trigonal ScTi2S4Cl3 (space group P-3, trigonal) was studied in r2SCAN+D4 with independent particles and HSE06's gap, where its spread of the onset of absorption between polarisations equals 1.31 eV. Within r2SCAN meta-GGA, Hg6Sb2OF12 (space group P1) is found to have a formation energy of -1.75 eV per atom.